| compound | space group | method | remark | result |
|---|---|---|---|---|
| InB4As2P3 | R3m | HSE | - | formation enthalpy -0.06 eV per atom |
| Sr2AuP | R-3m | PBEsol+D3 | doubtful: it relaxed to a cell whose proportions differ from the given one's by over 8% | minimum optical phonon frequency ω_min at the Γ point (imaginary modes negative) 73.24 cm^-1 |